Calculated properties

When As_{Bi} in monoclinic CsKPb2Bi2 (Cm) (1 in 12) is calculated with vdW-DF-cx, the density of electronic states g(E) within roughly 0.4 eV on either side of the Fermi level is 0.152 states/eV per atom.